Simulation summary

When a Ga atom (bonded to 5 O; 3.29 Å from the defect) at an O vacancy (charge 0; the missing O was bonded to 2 In and 1 Zn; nearest metals In at 1.8 Å, Zn at 2.2 Å, In at 2.5 Å, Ga at 3.3 Å and In at 3.6 Å) in low-density a-InGaZnO₄ model with ρ = 4.75 g·cm⁻³ is calculated with DFT (r2SCAN) (remark: not checked against measurements; a learned potential made the glass; includes a lasting rearrangement of the glass; with the core hole its sign may differ), the initial-state Ga 1s binding-energy shift (relative to its element's mean in the defect-free film) is 0.30 eV and the initial-state Ga 1s binding-energy shift (relative to the same atom without the defect) is 0.16 eV.